Simulation summary

| Formula | Symmetry | Case | Functional | Result |
|---|---|---|---|---|
| ScZnGa5 | #123 | same cell size and shape as YZnGa5 | WC | density of states N(E) averaged over approximately EF ± 0.2 eV 0.357 states/eV per atom |
| Zr3Ti3Ge2As | #189 | +2% (0001) biaxial strain, out-of-plane dimension fixed | r2SCAN+D3(BJ) | density of states N(E) averaged over approximately EF ± 0.2 eV 0.365 states/eV per atom; energy difference ΔE with respect to the unstrained lattice 14.34 meV atom⁻¹; ⟨σ∥⟩ (tension positive) 6.302 GPa |